{"formula": "ZrAg3F7", "sg": "R3m", "xc": "LDA", "remark": "doubtful", "harmonic average of the effective mass of holes over crystal directions [m₀]": 3.893}
{"formula": "Al6As5Sb", "sg": "Pm", "xc": "mBJ", "harmonic average of the effective mass of holes over crystal directions [m₀]": 0.330, "median of the optical transition energies [eV]": 4.765}
{"formula": "epsilon-bismuth oxide", "xc": "PBEsol", "harmonic average of the effective mass of holes over crystal directions [m₀]": 0.783}
{"formula": "C4H12Br6O4Ta2", "sg": "P-1", "case": "0.5 GPa", "xc": "HSE06+D3(BJ)", "remark": "doubtful", "harmonic average of the effective mass of holes over crystal directions [m₀]": 4.889}
{"formula": "Al3InAs2P2", "sg": "P3m1", "xc": "r2SCAN", "harmonic average of the effective mass of holes over crystal directions [m₀]": 0.343}
{"formula": "digallium pentatelluride", "sg": "I4/m", "case": "shear strain of +3.38% between the [001] and [100] directions", "xc": "SCAN", "remark": "doubtful", "harmonic average of the effective mass of holes over crystal directions [m₀]": 0.472}
{"formula": "Co4YNaO8", "sg": "F-43m", "case": "-2% (001) biaxial strain", "xc": "PBEsol", "remark": "doubtful", "harmonic average of the effective mass of holes over crystal directions [m₀]": 5.809}
{"formula": "CoHgC4N4Se4", "sg": "I-4", "case": "+0.8% (001) biaxial strain", "xc": "HSE06", "harmonic average of the effective mass of holes over crystal directions [m₀]": 2.516, "highest spin moment of any atom [μ_B]": 2.604, "E_strained − E_unstrained [meV atom⁻¹]": 0.162, "avg. in-plane stress (+ = tension) [GPa]": 0.126}
{"formula": "CsHI2", "sg": "I4/mcm", "case": "-1.5% uniaxial deformation along [100]", "xc": "r2SCAN", "harmonic average of the effective mass of holes over crystal directions [m₀]": 1.067, "E_strained − E_unstrained [meV atom⁻¹]": 0.319, "axial stress under uniaxial loading (tensile positive) [GPa]": -0.159}
{"formula": "C14H8Se2", "sg": "P21/c", "case": "+1% (100) biaxial strain", "xc": "r²SCAN+D3(BJ)", "harmonic average of the effective mass of holes over crystal directions [m₀]": 3.178}
{"formula": "CrCsTeO6", "sg": "P312", "case": "5 GPa", "xc": "HSE06", "remark": "doubtful", "harmonic average of the effective mass of holes over crystal directions [m₀]": 1.841}
{"formula": "SnC2N2Se2", "sg": "P-1", "case": "3 GPa", "xc": "rev-vdW-DF2", "remark": "doubtful", "harmonic average of the effective mass of holes over crystal directions [m₀]": 0.747}